DFT results

Within r2SCAN+D3(BJ), TiPtTe4 (space group P2/m) is found to have a lattice parameter a of 6.048 Å, a b lattice parameter of 3.944 Å, a c-axis lattice parameter of 6.748 Å, a ρ_calc of 7.772 g cm⁻³, a mean NN distance of 2.719 Å and a conventional-cell β of 90.49 degrees.
Ag2Li2TiS4 (space group I-42m) (+2% uniaxial strain along [001], other dimensions held) was studied in PBE0, where its calculated band gap equals 3.7 eV.